{"formula": "monoclinic Tl₅BiTe₄ (110) surface", "sg": "No. 12", "case": "8.8 Å thick layer", "xc": "HISS", "ionization potential [eV]": 4.93}
{"formula": "hexagonal YH₃O₃ (0001) surface", "case": "8.7 Å thick layer", "xc": "DFT-LDA", "ionization potential [eV]": 6.02}
{"formula": "Be3N2", "case": "(10-10) film, about 7 Å thick", "xc": "HSE06 hybrid DFT", "ionization potential [eV]": 5.74}
{"formula": "InAlBSb3", "sg": "Cm", "case": "(010) surface, 4.2 Å film", "xc": "r2SCAN meta-GGA", "ionization potential [eV]": 5.10}